Computed values

Q: What does r2SCAN give for orthorhombic PtGeTe (space group Pca2_1)?
A: The elastic constant (C11) is 249 GPa, the elastic constant (C12) is 59.0 GPa, the elastic constant (C13) is 57.2 GPa, the elastic constant (C22) is 227 GPa, the elastic constant (C23) is 52.8 GPa and the elastic constant (C33) is 255 GPa.

Q: What does r2SCAN give for Ca3La2Pd2 (space group C2/m)?
A: The states at the Fermi level is 1.00 per eV per atom.

Task: estimate the r2SCAN+rVV10 shifted to the HSE06 gap result for C26H30Cl2F2N4O2Pd (space group P-1).
Answer: refractive index at long wavelengths 1.77, electronic permittivity 3.12, refractive index at 589 nm 1.81, birefringence at long wavelengths 0.236, birefringence at 589 nm 0.270 and Abbe number 24

Q: What does r2SCAN give for cubic Au-Ti-In compound Au2TiIn (space group Fm-3m)?
A: The states at the Fermi level is 0.38 per eV per atom.